Calculated properties

With DFT-PBEsol, we obtain for TaRhIrAl (Pmmm, orthorhombic) a speed of sound (shear waves, polycrystal) of 2.375 km/s and a Debye temperature derived from elastic moduli of 324.4 K.

Calculations on TiAu2Ga (P63/mmc, hexagonal) with SevenNet-l3i5 (machine-learned potential) yield a Hill-averaged shear modulus GH of 19.89 GPa, a Young's modulus E in the Hill approximation of 56.73 GPa, an elastic stiffness constant C11 of 167.7 GPa, an elastic stiffness constant C12 of 119.2 GPa, an elastic stiffness constant C13 of 104.9 GPa and an elastic stiffness constant C33 of 158.7 GPa.

With PET-MAD-S 1.6 (machine-learned potential), we obtain for HgGeF6 (R-3, rhombohedral) a bulk modulus K of 28 GPa.

Calculations on InAlTe3 (Cc, monoclinic) with r²SCAN+SOC yield a hole effective mass (harmonic mean over directions) of 0.337 m0.